First-principles data

With r2SCAN, we obtain for MoNbTiN3 (No. 146) a cell volume per atom of 10.1 A^3/atom.
With r2SCAN, we obtain for Hf3Y2CN4 (No. 166) a cell volume per atom of 12.8 A^3/atom.
Calculations on CdAl4P4Se (R3m) with r2SCAN yield a cell volume per atom of 21.8 A^3/atom.
Calculations on W4Ba5O15 (No. 194) with r2SCAN yield a cell volume per atom of 14.1 A^3/atom.